With r2SCAN+D3(BJ), we obtain for AuF2 [Cmce] a lattice constant a of 5.948 Å, a unit cell dimension b of 5.888 Å, a c lattice constant of 5.201 Å, a D_calc of 8.566 g/cm^3, a mean nearest-neighbour distance of 2.088 Å and an average layer spacing d_avg of 2.944 Å. With HSE, we obtain for HNiOCl [P6₃mc] a maximum local spin moment of 1.727 μ_B.